DFT results

HfSnGeSi3N8 (space group Pm) by PBE => ΔH_mix relative to Sn2GeSi3N8 (Pm) and Hf2GeSi3N8 (Pm) 5.207 meV/atom